Simulation summary

the combined attack of HF and H₃O⁺ on an In(OH)F(H₂O)-OIn(OH)₂(H₂O) cluster representing In₂O₃ with In–O bond rupture in aqueous medium (explicit solvation by 3 extra waters, 1 molar etchant in preassociated form, bond from metal to entering group formed first) was studied in ωB97M-V/SMD//B3LYP-D4 (remark: this method missed its lab check; includes the metal's uptake of water; the metal may hold too few waters; forms with a further bridge, which can be much lower, were left out), where its G(reactant complex) − G(separated reactants) at 25 °C equals -106.1 kJ/mol, its Gibbs free energy change at 25 °C from the separated reactants to transition state 1 (In-F bond-forming step) equals -93.7 kJ/mol, its Gibbs free energy of the intermediate (bond intact, new non-water ligand on the metal) relative to the separated reactants at 25 °C equals -138.4 kJ/mol, its ΔG‡(TS2) with respect to the separated reactants for In–O bond scission at 25 °C equals -90.0 kJ/mol and its ΔG of the product complex vs. separated reactants (25 °C) equals -97.6 kJ/mol.
Within ωB97M-V/SMD//B3LYP-D4, the aqueous SiF₃-OSiH₃ + H₃PO₄ reaction (Si–O cleavage, SiO₂ cluster model) (with 3 extra explicit water molecules and 1 M etchant, via an associative route) (remark: this method missed its lab check) is found to have a G(reactant complex) − G(separated reactants) at 25 °C of 25.5 kJ/mol, a Gibbs free energy of the first intermediate (adduct) relative to the separated reactants at 25 °C of 16.9 kJ/mol, a Gibbs free energy of TS2 (Si–O bond formation) relative to the separated reactants at 25 °C of 27.4 kJ/mol, a free energy of intermediate 2 (an adduct) with respect to the isolated reactants at 25 °C of 12.9 kJ/mol, a Gibbs free energy of the third intermediate (adduct) relative to the separated reactants at 25 °C of 20.7 kJ/mol and a ΔG(separated reactants → TS4) at 25 °C (H transfer with Si–O bond breaking) of 49.6 kJ/mol.
Si-Ge bond breaking by HF₂⁻(aq) in SiGe modeled as a SiH₃-GeH₃ cluster (with 3 extra explicit water molecules and 1 M etchant, via an associative route) was studied in r2SCAN-D4/SMD//B3LYP-D4 (remark: this method missed its lab check), where its G(reactant complex) − G(separated reactants) at 25 °C equals 28.8 kJ/mol, its Gibbs free energy change at 25 °C from the separated reactants to transition state 1 (Si-F bond-forming step) equals 57.1 kJ/mol, its Gibbs free energy of the first intermediate (adduct) relative to the separated reactants at 25 °C equals 50.9 kJ/mol, its relative Gibbs energy ΔG of INT2 (bond cleaved, incoming group bound to the central atom, 25 °C, separated reactants as zero) equals 65.2 kJ/mol, its Gibbs free energy change at 25 °C from the separated reactants to the third transition state (2 H transfers) equals 73.3 kJ/mol and its ΔG of the product complex vs. separated reactants (25 °C) equals -51.8 kJ/mol.
the aqueous cleavage of the Ge-Si bond of Ge(OSiH3)2(SiH3)-SiH3 (a cluster model of SiGe under its native oxide) by water (+3 explicit H2O, pure H2O, direct, no adduct) was studied in PBE0-D3(BJ)/SMD//B3LYP-D4 (remark: this method missed its lab check), where its G(reactant complex) − G(separated reactants) at 25 °C equals 18.0 kJ/mol, its G(TS1) − G(separated reactants) at 25 °C (forming Ge–O and breaking Ge–Si with H transfer) equals 150.5 kJ/mol, its intermediate free energy referenced to the free reactants (bond broken, entering group bonded to the centre, 25 °C) equals 145.8 kJ/mol and its ΔG of the product complex vs. separated reactants (25 °C) equals 5.6 kJ/mol.
the aqueous cleavage of the Si-N bond of Si(OH)2-NH in the ring Si(OH)2NH(SiH2NH)3 (a cluster model of silicon nitride) by HF with H3O⁺ (3 extra explicit H2O, [preassociated etchant] = 1 M, associative mechanism) was studied in ωB97M-V/C-PCM//B3LYP-D4 (remark: this method missed its lab check), where its G(reactant complex) − G(separated reactants) at 25 °C equals 1.4 kJ/mol, its Gibbs free energy difference ΔG at 25 °C of transition state 1 (Si-F formation accompanied by H transfer) with respect to the sum of the isolated reactants equals 24.8 kJ/mol, its free energy of the adduct intermediate relative to the isolated reactants at 25 °C equals -25.5 kJ/mol, its ΔG‡(TS2) with respect to the separated reactants for Si–N bond scission at 25 °C equals -14.4 kJ/mol and its ΔG of the product complex vs. separated reactants (25 °C) equals -85.4 kJ/mol.
the splitting of the germanium model compound GeF₃-GeH₃ at the Ge-Ge bond by the HF₂⁻ anion in water (with 3 extra explicit water molecules and 1 M etchant, via an associative route) was studied in PBE0-D3(BJ)/SMD//B3LYP-D4 (remark: this method missed its lab check), where its G(reactant complex) − G(separated reactants) at 25 °C equals 29.3 kJ/mol, its Gibbs free energy of the first intermediate (adduct) relative to the separated reactants at 25 °C equals 3.9 kJ/mol, its Gibbs free energy of TS2 (Ge–F bond formation with H transfer) relative to the separated reactants at 25 °C equals 20.2 kJ/mol, its free energy of intermediate 2 (an adduct) with respect to the isolated reactants at 25 °C equals 18.9 kJ/mol, its Gibbs energy of the third transition state relative to the separated reactants (Ge-Ge breaks, 25 °C) equals 134.0 kJ/mol and its ΔG(INT3) vs. separated reactants (bond broken, new group on the center, 25 °C) equals 117.6 kJ/mol.
Within PBE0-D3(BJ)/SMD//B3LYP-D4, the aqueous cleavage of the Si-N bond of Si(SiH3)(NH2)2-NHSiH3 (a cluster model of silicon-rich nitride) by F⁻ (with 3 extra explicit water molecules and 1 M etchant, via an associative route) (remark: this method missed its lab check) is found to have a G(reactant complex) − G(separated reactants) at 25 °C of 20.0 kJ/mol, a Gibbs free energy change at 25 °C from the separated reactants to transition state 1 (Si-F bond-forming step) of 59.5 kJ/mol, a Gibbs free energy of the first intermediate (adduct) relative to the separated reactants at 25 °C of 36.6 kJ/mol, a free energy of intermediate 2 (an adduct) with respect to the isolated reactants at 25 °C of 65.3 kJ/mol and a ΔG of the product complex vs. separated reactants (25 °C) of 16.1 kJ/mol.
Within PBE0-D3(BJ)/SMD//B3LYP-D4, the splitting of the silicon model compound SiH(SiH₃)(OH)-SiH₃ at the Si-Si bond by HF in water (with 3 extra explicit water molecules and 1 M etchant, via an associative route) (remark: this method missed its lab check) is found to have a G(reactant complex) − G(separated reactants) at 25 °C of 16.2 kJ/mol, a free energy of the adduct intermediate relative to the isolated reactants at 25 °C of 62.4 kJ/mol, a Gibbs energy at 25 °C of the second activated complex (Si–Si bond scission and 2 hydrogen transfers) taking the separated reactants as zero of 89.5 kJ/mol and a ΔG of the product complex vs. separated reactants (25 °C) of -72.8 kJ/mol.
the aqueous cleavage of the Si-C bond of Si(OH)3-CH=CH2 (a cluster model of a low-k film, as made or after a plasma) by HF2⁻ (with 3 extra explicit water molecules and 1 M etchant, via an associative route) was studied in ωB97M-V/SMD//B3LYP-D4 (remark: this method missed its lab check), where its G(reactant complex) − G(separated reactants) at 25 °C equals 9.0 kJ/mol, its Gibbs free energy change at 25 °C from the separated reactants to transition state 1 (Si-F bond-forming step) equals 56.4 kJ/mol, its free energy of the adduct intermediate relative to the isolated reactants at 25 °C equals 32.1 kJ/mol, its Gibbs free energy change ΔG on going from the separated reactants to the second TS (Si–C scission and hydrogen transfer) at 25 °C equals 119.8 kJ/mol and its ΔG of the product complex vs. separated reactants (25 °C) equals -91.4 kJ/mol.
the aqueous cleavage of the Si-Si bond of SiH2(OH)-SiH2PH2 (a cluster model of phosphorus-doped silicon) by water (3 further explicit waters, in pure water, direct path with no adduct) was studied in LC-ωPBE-D3(BJ)/SMD//B3LYP-D4 (remark: this method missed its lab check), where its G(reactant complex) − G(separated reactants) at 25 °C equals 15.9 kJ/mol, its G(TS1) − G(separated reactants) for Si–O formation, Si–Si cleavage and H transfer at 25 °C equals 118.5 kJ/mol, its intermediate free energy referenced to the free reactants (bond broken, entering group bonded to the centre, 25 °C) equals 92.5 kJ/mol, its Gibbs energy ΔG of transition state 2 (transfer of hydrogen) relative to the infinitely separated reactants at 25 °C equals 92.6 kJ/mol and its ΔG of the product complex vs. separated reactants (25 °C) equals -78.1 kJ/mol.
the aqueous cleavage of the Si-O bond of Si(OH)2-O in the ring Si(OH)2O(SiH2O)3 (a cluster model of SiO2) by F⁻ (3 further explicit waters, etchant at 1 mol/L, associative path) was studied in r2SCAN-D4/SMD//B3LYP-D4 (remark: this method missed its lab check), where its G(reactant complex) − G(separated reactants) at 25 °C equals 6.0 kJ/mol, its Gibbs free energy change at 25 °C from the separated reactants to transition state 1 (Si-F bond-forming step) equals 28.0 kJ/mol, its free energy of the adduct intermediate relative to the isolated reactants at 25 °C equals 22.7 kJ/mol, its ΔG‡(TS2) with respect to the separated reactants for Si–O bond scission at 25 °C equals 49.8 kJ/mol and its ΔG of the product complex vs. separated reactants (25 °C) equals 18.3 kJ/mol.
Within PBE0-D3(BJ)/SMD//B3LYP-D4, the Si–H bond-breaking reaction between the F⁻ anion and Si(OH)₂F-H with water as solvent (with 3 extra explicit water molecules and 1 M etchant, via an associative route) (remark: this method missed its lab check) is found to have a G(reactant complex) − G(separated reactants) at 25 °C of 4.8 kJ/mol, a Gibbs free energy change at 25 °C from the separated reactants to transition state 1 (Si-F bond-forming step) of 20.1 kJ/mol, a Gibbs free energy of the first intermediate (adduct) relative to the separated reactants at 25 °C of 3.3 kJ/mol, a ΔG‡(TS2) with respect to the separated reactants for Si–H bond scission at 25 °C of 68.0 kJ/mol, a relative Gibbs energy ΔG of INT2 (bond cleaved, incoming group bound to the central atom, 25 °C, separated reactants as zero) of 51.6 kJ/mol and a Gibbs free energy change at 25 °C from the separated reactants to the third transition state (2 H transfers) of 51.1 kJ/mol.
Within ωB97M-V/SMD//B3LYP-D4, the aqueous oxidation of the Si-Si bond of Si(OH)3-SiH3 (a cluster model of silicon) by HO2⁻ (4 further explicit waters, etchant at 1 mol/L, multistep oxidation) (remark: this method missed its lab check) is found to have a G(reactant complex) − G(separated reactants) at 25 °C of -15.8 kJ/mol, a Gibbs free energy change at 25 °C from the separated reactants to transition state 1 (Si-O bond-forming step) of 21.8 kJ/mol, a free energy of the adduct intermediate relative to the isolated reactants at 25 °C of -4.5 kJ/mol, a Gibbs free energy of TS2 (Si–O formation, Si–Si and O–O cleavage, H transfer) relative to the separated reactants at 25 °C of 26.2 kJ/mol and a ΔG of the product complex vs. separated reactants (25 °C) of -567.3 kJ/mol.
the aqueous Si(OH)₃-OSi(OSiH₃)₃ + HF reaction (Si–O cleavage, SiO₂ cluster model) (with 3 extra explicit water molecules and 1 M etchant, via an associative route) was studied in ωB97M-V/SMD//B3LYP-D4 (remark: this method missed its lab check), where its G(reactant complex) − G(separated reactants) at 25 °C equals 24.2 kJ/mol, its ΔG‡(TS1) relative to separated reactants (Si–F formation + 3 H transfers, 25 °C) equals 59.5 kJ/mol, its Gibbs free energy of the first intermediate (adduct) relative to the separated reactants at 25 °C equals 9.9 kJ/mol, its free energy of intermediate 2 (an adduct) with respect to the isolated reactants at 25 °C equals 29.0 kJ/mol, its G(TS3, Si-O breaking + H transfer) − G(separated reactants) at 25 °C equals 41.0 kJ/mol and its ΔG of the product complex vs. separated reactants (25 °C) equals 15.8 kJ/mol.
Within LC-ωPBE-D3(BJ)/SMD//B3LYP-D4, acid hydrolysis of the Si–N bond in the silicon nitride cluster model Si(NH₂)₃-NHSiF₃ by H₃O⁺ in aqueous solution (with 3 extra explicit water molecules and 1 M etchant, via an associative route) (remark: this method missed its lab check) is found to have a G(reactant complex) − G(separated reactants) at 25 °C of -18.4 kJ/mol, a Gibbs free energy of the first intermediate (adduct) relative to the separated reactants at 25 °C of -24.7 kJ/mol, a relative Gibbs energy of TS2 (3 H transfers, 25 °C, separated reactants = 0) of -9.0 kJ/mol, a free energy of intermediate 2 (an adduct) with respect to the isolated reactants at 25 °C of -70.4 kJ/mol, a Gibbs energy of the third activated complex (Si-O bond forming) minus the summed Gibbs energies of the individual reactants at 25 °C of -20.8 kJ/mol and a Gibbs free energy of the third intermediate (adduct) relative to the separated reactants at 25 °C of -36.8 kJ/mol.
Within LC-ωPBE-D3(BJ)/SMD//B3LYP-D4, Ge–O bond cleavage in Ge(OH)₃-OGe(OH)₃ (GeO₂ cluster model) by HF₂⁻ and NH₄⁺ in aqueous solution (3 extra explicit H2O, [preassociated etchant] = 1 M, associative mechanism) (remark: this method missed its lab check) is found to have a G(reactant complex) − G(separated reactants) at 25 °C of 13.9 kJ/mol, a Gibbs free energy change at 25 °C from the separated reactants to transition state 1 (Ge-F bond-forming step) of 27.1 kJ/mol, a Gibbs free energy of the first intermediate (adduct) relative to the separated reactants at 25 °C of 10.9 kJ/mol, a free energy of intermediate 2 (an adduct) with respect to the isolated reactants at 25 °C of 13.1 kJ/mol, a ΔG(TS3, Ge–O cleavage) vs. separated reactants at 25 °C of 22.2 kJ/mol and a ΔG of the product complex vs. separated reactants (25 °C) of 18.5 kJ/mol.